Simulation summary

Calculations on Cu single atom + V_S(top) in free-standing GaS monolayer with RPBE on r2SCAN+rVV10 geometries (remark: the same calculation in r2SCAN+rVV10 missed its lab check) yield a binding energy (at its deepest site, against the free atom, positive if bound) of 1.75 eV, an energy relative to the free atom (at the transition state for passing through) of -0.18 eV, an energy relative to an adatom on the pristine sheet (at its deepest site) of -1.41 eV and an energy relative to an adatom on the pristine sheet (at the transition state for passing through) of 0.17 eV.
Calculations on Na adatom on a free-standing 1H-MoTe2 monolayer with a V_Te2 column vacancy (top and bottom Te of the same column missing) with RPBE on r2SCAN+rVV10 geometries (remark: the same calculation in r2SCAN+rVV10 missed its lab check) yield a binding energy (at its deepest site, against the free atom, positive if bound) of 1.53 eV, an energy relative to the free atom (at the transition state for passing through) of 0.31 eV, an energy relative to an adatom on the pristine sheet (at its deepest site) of -1.00 eV and an energy relative to an adatom on the pristine sheet (at the transition state for passing through) of 0.84 eV.
Calculations on a single Cu adatom on suspended single-layer 1H-MoS2 containing one S vacancy in its upper face, at 6% biaxial tension with rev-vdW-DF2 on r2SCAN+rVV10 geometries (remark: the same calculation in r2SCAN+rVV10 missed its lab check) yield a binding energy (at its deepest site, against the free atom, positive if bound) of 3.57 eV, an energy relative to the free atom (at the transition state for passing through) of -1.98 eV, an energy relative to an adatom on the pristine sheet (at its deepest site) of -1.61 eV and an energy relative to an adatom on the pristine sheet (at the transition state for passing through) of -0.02 eV.
Calculations on Sb single atom on pristine 1T-phase ZrS2 monolayer, free-standing with r2SCAN+rVV10 (remark: this method missed its lab check; may not be converged) yield a binding energy (at its deepest site, against the free atom, positive if bound) of 0.39 eV, an energy relative to the free atom (at the transition state for passing through) of 2.51 eV, an energy relative to bulk Sb (at its deepest site) of 2.40 eV and an energy relative to bulk Sb (at the transition state for passing through) of 5.30 eV.
Calculations on one W atom on free-standing monolayer 1H-MoSe2 with two Se vacancies, one in each face and as close as they can be with rev-vdW-DF2 on r2SCAN+rVV10 geometries (remark: the same calculation in r2SCAN+rVV10 missed its lab check) yield a binding energy (at its deepest site, against the free atom, positive if bound) of 6.05 eV, an energy relative to the free atom (at the transition state for passing through) of -3.78 eV, an energy relative to an adatom on the pristine sheet (at its deepest site) of -4.31 eV and an energy relative to an adatom on the pristine sheet (at the transition state for passing through) of -2.04 eV.
Calculations on single Cr atom on freestanding monolayer 1H-WS2 with one W and its six coordinating S atoms removed with rev-vdW-DF2 on r2SCAN+rVV10 geometries (remark: the same calculation in r2SCAN+rVV10 missed its lab check; the empty opening is metastable) yield a binding energy (at its deepest site, against the free atom, positive if bound) of 5.57 eV and an energy relative to an adatom on the pristine sheet (at its deepest site) of -4.50 eV.
Calculations on one Al atom on substrate-free graphene with a hexagonal six-atom vacancy whose 6 undercoordinated edge atoms are exchanged for O with r2SCAN+rVV10 (remark: this method missed its lab check) yield a binding energy (at its deepest site, against the free atom, positive if bound) of 0.97 eV, an energy relative to bulk Al (at its deepest site) of 2.76 eV and an energy relative to an adatom on the pristine sheet (at its deepest site) of 0.10 eV.
With r2SCAN meta-GGA, we obtain for the defect pair of copper and off-center sulfur, each replacing one aluminum atom, in aluminum (space group Fm-3m, no. 225) (108-site supercell, pair separation 5.08 Å, lattice-site separation 4.88 Å, no common host neighbors, S coordinated by 3 Al) (remark: this method missed its lab check on indium's pairs in Cu and Ag; may include binding to the vacancy beside S; may not be converged with the k-mesh) a binding energy (positive if they attract) of 0.027 eV.
Calculations on one W atom on free-standing monolayer 1H-NbS2 with one S vacancy in the upper face with r2SCAN+rVV10 on rev-vdW-DF2 geometries (remark: this method missed its lab check; noisy, as this method makes the sheet falsely magnetic; a lower state that displaces an atom of the sheet isn't counted) yield a binding energy (at its deepest site, against the free atom, positive if bound) of 5.98 eV and an energy relative to an adatom on the pristine sheet (at its deepest site) of 0.39 eV.
With RPBE on r2SCAN+rVV10 geometries, we obtain for an isolated Co atom on suspended defect-free graphene, strained 2% biaxially in tension (remark: the same calculation in r2SCAN+rVV10 missed its lab check) a binding energy (at its deepest site, against the free atom, positive if bound) of 0.44 eV and an energy relative to the free atom (at the transition state for passing through) of 6.31 eV.
With r2SCAN+rVV10, we obtain for one Au atom on free-standing monolayer 1H-MoS2 with a vacancy of one Mo and all its six S neighbours (remark: this method missed its lab check; the empty opening is metastable) a binding energy (at its deepest site, against the free atom, positive if bound) of 5.97 eV, an energy relative to bulk Au (at its deepest site) of -2.16 eV and an energy relative to an adatom on the pristine sheet (at its deepest site) of -4.93 eV.
With rev-vdW-DF2 on r2SCAN+rVV10 geometries, we obtain for one Ta atom on a freestanding ML h-BN membrane with a single B-site vacancy (V_B) (remark: the same calculation in r2SCAN+rVV10 missed its lab check) a binding energy (at its deepest site, against the free atom, positive if bound) of 11.76 eV, an energy relative to the free atom (at the transition state for passing through) of -10.60 eV, an energy relative to an adatom on the pristine sheet (at its deepest site) of -11.09 eV and an energy relative to an adatom on the pristine sheet (at the transition state for passing through) of -9.94 eV.
With rev-vdW-DF2 on r2SCAN+rVV10 geometries, we obtain for one Bi atom on free-standing monolayer 1H-MoS2 with O in place of one S of the upper face (remark: the same calculation in r2SCAN+rVV10 missed its lab check) a binding energy (at its deepest site, against the free atom, positive if bound) of 0.55 eV, an energy relative to the free atom (at the transition state for passing through) of 6.56 eV, an energy relative to an adatom on the pristine sheet (at its deepest site) of -0.14 eV and an energy relative to an adatom on the pristine sheet (at the transition state for passing through) of 6.96 eV.
With rev-vdW-DF2 on r2SCAN+rVV10 geometries, we obtain for one K atom on free-standing pristine monolayer 1H-WSe2 (remark: the same calculation in r2SCAN+rVV10 missed its lab check) a binding energy (at its deepest site, against the free atom, positive if bound) of 0.89 eV and an energy relative to the free atom (at the transition state for passing through) of 7.35 eV.
With RPBE on r2SCAN+rVV10 geometries, we obtain for Pt adatom on a free-standing 1T-HfSe2 monolayer containing a single top-layer Se vacancy (remark: the same calculation in r2SCAN+rVV10 missed its lab check) a binding energy (at its deepest site, against the free atom, positive if bound) of 6.19 eV, an energy relative to the free atom (at the transition state for passing through) of -3.95 eV, an energy relative to an adatom on the pristine sheet (at its deepest site) of -2.51 eV and an energy relative to an adatom on the pristine sheet (at the transition state for passing through) of -0.26 eV.
Calculations on one Y atom on free-standing graphene with a four-atom hole (one C and its three neighbours) with rev-vdW-DF2 on r2SCAN+rVV10 geometries (remark: the same calculation in r2SCAN+rVV10 missed its lab check) yield a binding energy (at its deepest site, against the free atom, positive if bound) of 5.18 eV, an energy relative to the free atom (at the transition state for passing through) of -4.43 eV, an energy relative to an adatom on the pristine sheet (at its deepest site) of -3.49 eV and an energy relative to an adatom on the pristine sheet (at the transition state for passing through) of -2.73 eV.
With HSE06+rVV10 on r2SCAN+rVV10 geometries, we obtain for single Ti atom on freestanding monolayer 1H-MoS2 with one Mo and its six coordinating S atoms removed (remark: the same calculation in r2SCAN+rVV10 missed its lab check; the empty opening is metastable) a binding energy (at its deepest site, against the free atom, positive if bound) of 6.16 eV and an energy relative to an adatom on the pristine sheet (at its deepest site) of -3.94 eV.
With RPBE on r2SCAN+rVV10 geometries, we obtain for Pt adatom on free-standing 1H-MoTe2 monolayer with a Mo monovacancy (remark: the same calculation in r2SCAN+rVV10 missed its lab check) a binding energy (at its deepest site, against the free atom, positive if bound) of 6.46 eV and an energy relative to an adatom on the pristine sheet (at its deepest site) of -3.82 eV.
With PBEsol on rescaled r2SCAN geometries, we obtain for the Al-S complex formed by replacing two Cu atoms with one Al and one S in copper (space group Fm-3m, no. 225) (4.42 Å pair in a 108-site cell, parent sites 4.37 Å apart, 2 host atoms common to both first shells) (remark: the same calculation in r2SCAN missed its lab check on indium's pairs in Cu and Ag) a binding energy (positive if they attract) of -0.007 eV.
With r2SCAN+rVV10, we obtain for an isolated Cs atom on unsupported graphene with a divacancy whose rim has 4 C sites occupied by N (remark: this method missed its lab check) a binding energy (at its deepest site, against the free atom, positive if bound) of 3.41 eV, an energy relative to the free atom (at the transition state for passing through) of 4.91 eV, an energy relative to bulk Cs (at its deepest site) of -2.63 eV, an energy relative to bulk Cs (at the transition state for passing through) of 5.69 eV, an energy relative to an adatom on the pristine sheet (at its deepest site) of -1.67 eV and an energy relative to an adatom on the pristine sheet (at the transition state for passing through) of 6.66 eV.
Calculations on single Al atom on freestanding monolayer 1H-WS2 with one W and its six coordinating S atoms removed with r2SCAN+rVV10 (remark: this method missed its lab check; the empty opening is metastable) yield a binding energy (at its deepest site, against the free atom, positive if bound) of 7.26 eV, an energy relative to bulk Al (at its deepest site) of -3.53 eV and an energy relative to an adatom on the pristine sheet (at its deepest site) of -6.18 eV.
With HSE06+rVV10 on r2SCAN+rVV10 geometries, we obtain for one Mn atom on free-standing monolayer 1H-MoTe2 with two Te vacancies, one in each face and as close as they can be (remark: the same calculation in r2SCAN+rVV10 missed its lab check) a binding energy (at its deepest site, against the free atom, positive if bound) of 2.73 eV, an energy relative to the free atom (at the transition state for passing through) of -1.70 eV, an energy relative to an adatom on the pristine sheet (at its deepest site) of -2.02 eV and an energy relative to an adatom on the pristine sheet (at the transition state for passing through) of -0.99 eV.
With r2SCAN+rVV10, we obtain for one Zr atom on free-standing monolayer h-BN with a single B vacancy (remark: this method missed its lab check) a binding energy (at its deepest site, against the free atom, positive if bound) of 11.89 eV, an energy relative to the free atom (at the transition state for passing through) of -9.74 eV, an energy relative to bulk Zr (at its deepest site) of -5.94 eV, an energy relative to bulk Zr (at the transition state for passing through) of -3.78 eV, an energy relative to an adatom on the pristine sheet (at its deepest site) of -10.88 eV and an energy relative to an adatom on the pristine sheet (at the transition state for passing through) of -8.73 eV.
Calculations on one Mg atom on free-standing monolayer h-BN with a divacancy with HSE06+rVV10 on r2SCAN+rVV10 geometries (remark: the same calculation in r2SCAN+rVV10 missed its lab check) yield a binding energy (at its deepest site, against the free atom, positive if bound) of 5.82 eV, an energy relative to the free atom (at the transition state for passing through) of -5.64 eV, an energy relative to an adatom on the pristine sheet (at its deepest site) of -5.66 eV and an energy relative to an adatom on the pristine sheet (at the transition state for passing through) of -5.48 eV.
With rev-vdW-DF2 on r2SCAN+rVV10 geometries, we obtain for single Rh adatom on freestanding single-layer h-BN with an N-centred tetravacancy (central N and its three neighbours removed) (remark: the same calculation in r2SCAN+rVV10 missed its lab check) a binding energy (at its deepest site, against the free atom, positive if bound) of 6.72 eV and an energy relative to an adatom on the pristine sheet (at its deepest site) of -5.39 eV.
Calculations on single Ir atom on suspended single-layer 1H-MoS2 with one V_S in the top face with HSE06+rVV10 on r2SCAN+rVV10 geometries (remark: the same calculation in r2SCAN+rVV10 missed its lab check) yield a binding energy (at its deepest site, against the free atom, positive if bound) of 5.42 eV, an energy relative to the free atom (at the transition state for passing through) of -1.44 eV, an energy relative to an adatom on the pristine sheet (at its deepest site) of -2.39 eV and an energy relative to an adatom on the pristine sheet (at the transition state for passing through) of 1.59 eV.
Calculations on one Ga atom on free-standing monolayer 1H-MoS2 with a 21.8° tilt boundary of pentagons and heptagons, with S-S bonds with HSE06+rVV10 on r2SCAN+rVV10 geometries (remark: the same calculation in r2SCAN+rVV10 missed its lab check) yield a binding energy (at its deepest site, against the free atom, positive if bound) of 2.78 eV, an energy relative to the free atom (at the transition state for passing through) of -1.44 eV, an energy relative to an adatom on the pristine sheet (at its deepest site) of -1.27 eV and an energy relative to an adatom on the pristine sheet (at the transition state for passing through) of 0.06 eV.
Calculations on one Pt atom on free-standing monolayer 1H-MoSe2 with one Se vacancy in the upper face with r2SCAN+rVV10 (remark: this method missed its lab check) yield a binding energy (at its deepest site, against the free atom, positive if bound) of 5.97 eV, an energy relative to the free atom (at the transition state for passing through) of -1.59 eV, an energy relative to bulk Pt (at its deepest site) of 0.14 eV, an energy relative to bulk Pt (at the transition state for passing through) of 4.52 eV, an energy relative to an adatom on the pristine sheet (at its deepest site) of -2.98 eV and an energy relative to an adatom on the pristine sheet (at the transition state for passing through) of 1.40 eV.
Calculations on a single O atom interacting with a perfect free-standing graphene monolayer with RPBE-D3(0) on r2SCAN+rVV10 geometries (remark: barely checked against measurements) yield a binding energy (at its deepest site, against the free atom, positive if bound) of 1.82 eV and an energy relative to ½ O2 (at its deepest site) of 1.06 eV.
Calculations on one Al atom on free-standing single-layer 1H-MoS2 with a lone substitutional Re on one Mo position with RPBE on r2SCAN+rVV10 geometries (remark: the same calculation in r2SCAN+rVV10 missed its lab check) yield a binding energy (at its deepest site, against the free atom, positive if bound) of 1.36 eV, an energy relative to the free atom (at the transition state for passing through) of 1.60 eV, an energy relative to an adatom on the pristine sheet (at its deepest site) of -0.37 eV and an energy relative to an adatom on the pristine sheet (at the transition state for passing through) of 2.59 eV.
With rev-vdW-DF2 on r2SCAN+rVV10 geometries, we obtain for single Hf atom on suspended 1H-MoS2 monolayer with a 21.8° 5-7 tilt grain boundary having S-S bonds (remark: the same calculation in r2SCAN+rVV10 missed its lab check) a binding energy (at its deepest site, against the free atom, positive if bound) of 8.22 eV and an energy relative to an adatom on the pristine sheet (at its deepest site) of -5.61 eV.
Calculations on single Ru atom on suspended single-layer 1H-MoSe2 with one V_Se in the top face with r2SCAN+rVV10 (remark: this method missed its lab check) yield a binding energy (at its deepest site, against the free atom, positive if bound) of 4.93 eV, an energy relative to the free atom (at the transition state for passing through) of -1.86 eV, an energy relative to bulk Ru (at its deepest site) of 1.74 eV, an energy relative to bulk Ru (at the transition state for passing through) of 4.81 eV, an energy relative to an adatom on the pristine sheet (at its deepest site) of -2.46 eV and an energy relative to an adatom on the pristine sheet (at the transition state for passing through) of 0.61 eV.